GGA-PBEsol predicts that Th3P4-type trihafnium tetranitride (+3% uniaxial strain along [110], other dimensions held) has a min. optical phonon freq. at Γ (imag. as negative) of 87.65 1/cm.
TM predicts that LaPdIn2Si (space group Imm2) has an electronic density of states near the Fermi level (within about 0.2 eV) of 0.261 states/eV per atom.
r2SCAN meta-GGA gives tetragonal Al2CdMg3Ca6 (space group I4mm) an electronic density of states near the Fermi level (within about 0.4 eV) of 0.614 states/eV per atom, an ω_max(Γ) of the simulation cell of 220.7 1/cm and a mixing energy relative to Ca3Mg2Al and Ca3Cd2Al in the P4/mmm structure of 1.682 meV atom⁻¹.
GGA-PBEsol predicts that Sr2Pb4Te5S (space group C2/m) has an electron effective mass of 0.19 mₑ.
revTPSS predicts that tetragonal WVGe2Si2 (space group P4mm) has an electronic density of states near the Fermi level (within about 0.2 eV) of 0.329 states/eV per atom.
r2SCAN meta-GGA predicts that zinc blende magnesium telluride has a Poisson's ratio (Hill) of 0.338, a polycrystalline longitudinal sound velocity of 3.873 km s⁻¹, a speed of sound (shear waves, polycrystal) of 1.918 km s⁻¹ and a Debye temperature from elastic constants of 198.4 K.
SevenNet-0 (machine-learned potential) predicts that trigonal RuPbTeO6 (space group P312) (+2% biaxial strain in the (0001) plane, other dimensions held) (remark: without LO-TO splitting) has a highest optical phonon frequency at Γ of 548 1/cm.
HSE06 hybrid DFT predicts that cubic Os2TiGe (space group Fm-3m) has a modulus of rigidity (Hill average) of 151.8 GPa, a Hill-averaged Young's modulus of 388.2 GPa, a stiffness matrix element C11 of 513.0 GPa, a stiffness matrix element C12 of 182.5 GPa, a stiffness matrix element C44 of 143.4 GPa and a Poisson's ratio (Hill) of 0.279.